Simulation summary

| Formula | Method | Silicon-chlorine distance in the activated complex (bond being broken) [Å] | TS imaginary mode frequency with a frozen slab (absolute value) [1/cm] | Total net Bader charge of the adsorbed species in the TS geometry [e] | Zero-point vibrational energy correction to the forward reaction barrier [eV] |
|---|---|---|---|---|---|
| the reaction SiCl4* → SiCl3* + Cl* on Si-terminated IrSi(011) (axes b < a < c) | rev-vdW-DF2 | 2.16 | 131 | -0.24 | -0.03 |